{"formula": "AgGeIrO6", "sg": "C2/c", "xc": "r²SCAN", "total magnetic moment per atom [Bohr magnetons per atom]": 0.00}